[PBE0-D3(BJ)//ωB97X-D3(BJ)] gaseous SiBr(OMe)2, name: bromodimethoxosilicon (remark: not checked against measurements): vertical IE = 8.10 eV, adiabatic ionization energy = 6.73 eV, vertical electron affinity (VEA) = 1.02 eV, adiabatic EA = 2.06 eV, vertical photodetachment energy of the anion = 2.97 eV
[B2GP-PLYP-D3(BJ)//ωB97X-D3(BJ)] gaseous SF2, name: sulfur difluoride (remark: not checked against measurements): vertical IE = 10.20 eV, vertical photodetachment energy of the anion = 3.13 eV
[ωB97M-V//ωB97X-D3(BJ)] gaseous GeMe2F2, name: difluorodimethylgermane (remark: not checked against measurements): vertical IE = 11.30 eV, adiabatic ionization energy = 10.53 eV
[PBE0-D3(BJ)//ωB97X-D3(BJ)] gaseous YEtCl2, name: dichloro(ethyl)yttrium (remark: not checked against measurements): vertical IE = 8.86 eV, adiabatic ionization energy = 7.95 eV, vertical electron affinity (VEA) = 0.76 eV, adiabatic electron affinity (anion optimises to a rearranged structure) = 1.06 eV, VDE of the anion after isomerisation = 1.39 eV
[r²SCAN-D4//ωB97X-D3(BJ)] gaseous AsMe2(NCO), name: (isocyanato)dimethylarsine (remark: not checked against measurements): vertical IE = 8.92 eV, adiabatic ionization energy = 8.45 eV, adiabatic EA (anion relaxes to weakly associated fragments) = 0.42 eV, vertical photodetachment energy of the anion (loosely associated fragments) = 2.68 eV
[PBE0-D3(BJ)//ωB97X-D3(BJ)] gaseous BaBr, name: barium monobromide (remark: not checked against measurements): vertical IE = 5.01 eV, adiabatic ionization energy = 5.01 eV, vertical electron affinity (VEA) = 0.91 eV, adiabatic EA = 0.97 eV, vertical photodetachment energy of the anion = 0.96 eV
[CCSD(T)//ωB97X-D3(BJ)] gaseous Sb(NMe2), name: (dimethylamido)antimony (remark: not checked against measurements; a ground state's spin is unsure; spin-contaminated): vertical IE = 6.87 eV
[CCSD(T)//ωB97X-D3(BJ)] gaseous GaClI2, name: chlorodiiodogallium: vertical IE = 9.85 eV
[ωB97M-V//ωB97X-D3(BJ)] gaseous ZrI2, name: zirconium diiodide: vertical IE = 7.30 eV
[B2GP-PLYP-D3(BJ)//ωB97X-D3(BJ)] gaseous TiCp(OH)3, name: (cyclopentadienyl)trihydroxotitanium (remark: not checked against measurements): vertical IE = 9.14 eV, adiabatic ionization energy = 8.31 eV, adiabatic EA = 0.43 eV, vertical photodetachment energy of the anion = 0.98 eV
[PBE0-D3(BJ)//ωB97X-D3(BJ)] gaseous HCOOH, name: formic acid: vertical IE = 11.34 eV, adiabatic ionization energy = 11.04 eV
[B2GP-PLYP-D3(BJ)//ωB97X-D3(BJ)] gaseous PMe2(OSiMe3), name: dimethyl(trimethylsiloxy)phosphine (remark: not checked against measurements): vertical IE = 8.25 eV, adiabatic ionization energy = 7.33 eV
[r²SCAN-D4//ωB97X-D3(BJ)] gaseous InMe(OAc), name: (acetato)(methyl)indium (remark: not checked against measurements): vertical IE = 7.58 eV, adiabatic ionization energy = 6.57 eV, vertical electron affinity (VEA) = 1.19 eV, adiabatic EA = 1.67 eV, vertical photodetachment energy of the anion = 2.11 eV
[ωB97M-V//ωB97X-D3(BJ)] gaseous LaH2(NH2), name: amidodihydridolanthanum (remark: not checked against measurements): vertical IE = 8.64 eV, adiabatic ionization energy (rearranged cation) = 6.50 eV, vertical electron affinity (VEA) = 0.37 eV, adiabatic EA = 0.48 eV, vertical photodetachment energy of the anion = 0.57 eV
[B2GP-PLYP-D3(BJ)//ωB97X-D3(BJ)] gaseous GaMe(OSiMe3), name: methyl(trimethylsiloxo)gallium (remark: not checked against measurements): vertical IE = 7.45 eV, adiabatic ionization energy = 6.25 eV, vertical electron affinity (VEA) = 1.06 eV, adiabatic EA = 1.54 eV, vertical photodetachment energy of the anion = 1.90 eV
[r²SCAN-D4//ωB97X-D3(BJ)] gaseous Ta(SiH3)Cl4, name: tetrachloro(silyl)tantalum (remark: not checked against measurements): vertical IE = 9.27 eV, adiabatic ionization energy (rearranged cation) = 8.08 eV, vertical electron affinity (VEA) = 1.78 eV, adiabatic EA = 2.23 eV, vertical photodetachment energy of the anion = 2.61 eV
[r²SCAN-D4//ωB97X-D3(BJ)] gaseous AsH(CF3), name: hydrido(trifluoromethyl)arsenic (remark: not checked against measurements): vertical IE = 10.00 eV, adiabatic ionization energy (rearranged cation) = 8.82 eV, vertical electron affinity (VEA) = 1.70 eV, adiabatic EA = 1.85 eV, vertical photodetachment energy of the anion = 1.94 eV
[CCSD(T)//ωB97X-D3(BJ)] gaseous SeMe, name: methylselenium (remark: not checked against measurements): vertical IE = 8.87 eV, adiabatic ionization energy = 8.86 eV, vertical electron affinity (VEA) = 1.69 eV, adiabatic EA = 1.72 eV, vertical photodetachment energy of the anion = 1.76 eV
[B2GP-PLYP-D3(BJ)//ωB97X-D3(BJ)] gaseous Co(SiCl3)(CO)2, name: dicarbonyl(trichlorosilyl)cobalt (remark: not checked against measurements; a ground state's spin is unsure): vertical IE = 8.38 eV
[r²SCAN-D4//ωB97X-D3(BJ)] gaseous Mo(dmae), name: (2-dimethylaminoethoxo)molybdenum (remark: not checked against measurements): vertical IE = 5.79 eV, adiabatic ionization energy = 5.40 eV, vertical electron affinity (VEA) = 0.13 eV
[B2GP-PLYP-D3(BJ)//ωB97X-D3(BJ)] gaseous MnBr3, name: manganese tribromide (remark: not checked against measurements): vertical IE = 10.33 eV, adiabatic ionization energy (rearranged cation) = 9.30 eV, vertical electron affinity (VEA) = 4.23 eV, adiabatic EA = 4.89 eV
[PBE0-D3(BJ)//ωB97X-D3(BJ)] gaseous ZnMe(NHMe), name: methyl(methylamido)zinc (remark: not checked against measurements): vertical IE = 7.92 eV, adiabatic ionization energy = 7.71 eV
[CCSD(T)//ωB97X-D3(BJ)] gaseous GeCl3I, name: trichloroiodogermane: vertical IE = 10.31 eV
[r²SCAN-D4//ωB97X-D3(BJ)] gaseous HfCp(OMe)3, name: (cyclopentadienyl)trimethoxohafnium (remark: not checked against measurements): vertical IE = 8.13 eV, adiabatic ionization energy = 7.77 eV